- dmitryivanovite (monocalcium aluminate): r2SCANh calculated least direct gap 6.19 eV, density 3.02 g/cm³, energy above competing phases 13 meV/atom [experiment: density 2.98 g/cm³ (monoclinic, 298 K)]
- Li4PbMnO6 [C2]: r2SCAN+U volume 9.7 Å³ per atom
- Sc3In3Se7 [P21/m], temperature: 300, mass of: Sc, mass: 114.8: Boltzmann equation in PET-MAD, on a structure that the potential relaxed and DFT didn't, with Sc's mass set to 114.8 mean lattice thermal conductivity at 300 K by the Boltzmann equation in a learned potential, with one element's mass changed 0.91 W/(m K), lattice thermal conductivity in its best direction at 300 K by the Boltzmann equation in a learned potential, with one element's mass changed 1.51 W/(m K), lattice thermal conductivity in its worst direction at 300 K by the Boltzmann equation in a learned potential, with one element's mass changed 0.50 W/(m K), ratio of the best direction's lattice thermal conductivity to the worst's at 300 K by the Boltzmann equation in a learned potential, with one element's mass changed 3.02, mean lattice thermal conductivity with one isotope of each element at 300 K by the Boltzmann equation in a learned potential, with one element's mass changed 0.92 W/(m K), mean width of the phonons, as a share of their frequency, at 300 K by the Boltzmann equation in a learned potential, with one element's mass changed 2.70 %
- Ag2SiS3 [P2_1/c]: DFT (PBEsol) shear modulus 15 GPa, Young's modulus 42 GPa